4H-SiC (space group P63mc), Re on Si's site, in its lowest form at each charge / DD-r²SCAN (remark: not checked against measurements) / lowest eigenvalue of the elastic dipole tensor in charge state 0 (positive for lattice expansion) 8.6 eV / P2 (q = 0), elastic dipole tensor eigenvalue with P1 ≤ P2 ≤ P3 (positive for expansion) 9.6 eV / largest principal value of the elastic dipole tensor in charge state 0 (positive for lattice expansion) 11.7 eV
hexagonal C1 W1 (space group P-6m2), interstitial fluorine diffusion, fluorine substitutes for and ejects a lattice carbon atom during migration, along [001], where diffusion is fastest / r²SCAN+rVV10 + harmonic transition-state theory on rescaled r²SCAN geometries and vibrations (remark: not checked against measurements; a lower path may have been missed; most of the impurity would be trapped at vacancies, so a measured diffusivity would be lower) / log10 of the diffusion coefficient in m²/s at 100 °C -54.7 / log10 of the diffusion coefficient in m²/s at 400 °C -32.7 / log10 of the diffusion coefficient in m²/s at 800 °C -22.5 / apparent activation energy of the diffusion coefficient at 400 °C 3.65 eV / log10 of the diffusion pre-exponential factor D0 (m²/s) at 400 °C -5.4
cubic C1 Nb1 (space group Fm-3m), magnesium on the niobium site, element-rich limits at μi = μi(pure element) or where a vacancy formation energy reaches zero, other compounds neglected / optB86b-vdW on r²SCAN geometries (remark: not checked against measurements) / solution energy of Mg under Nb-rich conditions, relative to bulk Mg 0.65 eV / solution energy of Mg under C-rich conditions, relative to bulk Mg 0.53 eV
the first intermediate in the aqueous cleavage of the Si-C bond of SiF3-CF3 (a cluster model of a low-k film, as made or after a plasma) by F⁻, 3 further explicit waters, etchant at 1 mol/L, associative path; at this point: adduct / B3LYP-D4/C-PCM / internuclear distance of the scissile Si–C bond to the leaving group 1.971 Å